[HSE06] HfCoPt2 in I4/mmm, No. 139, (100)-oriented surface, 5.8 Å film: theoretical bandgap = 0.00 eV
[GAM] HfNi3Ge2 in P63/mmc, (10-10) surface, 3.5 Å film: electronic DOS in a window of about ±0.2 eV centered on the Fermi energy = 1.024 states/eV per atom
[r²SCAN+rVV10] FeNi4Zn3 in P4/mmm: electronic DOS in a window of about ±0.4 eV centered on the Fermi energy = 0.471 states/eV per atom, spin polarization around the Fermi energy = -32.30 %, largest local spin magnetic moment μ_spin = 3.137 Bohr magnetons
[HISS] Y2FeCo3 in P6_3/mmc, No. 194, (10-10)-oriented surface, 8.8 Å film (remark: doubtful: the cells may be in different spin or electronic states, so their differences needn't come from the stated change): electron work function = 2.90 eV
[DD-RSH-CAM] Mg4Zn4S5Se3 in P3m1, No. 156, tellurium replacing selenium (TeSe) (site 3 of 3), 1 in 9: theoretical largest E_g near the Fermi energy = 3.352 eV, theoretical gap between the highest occupied and lowest unoccupied levels = 3.352 eV
[r2SCAN] FeCo4Ni7 in P-1, No. 2: net spin moment = 1.27 μB per atom
[PET-OMat-S (machine-learned potential)] Y6PSe3S2 in C2/m, No. 12, (010)-oriented surface, 17.7 Å film: specific surface energy = 0.79 J/m2
[HSE06] Au3Ag4, (001)-oriented film, about 12 Å thick (remark: doubtful): electronic DOS in a window of about ±0.2 eV centered on the Fermi energy = 0.223 states/eV per atom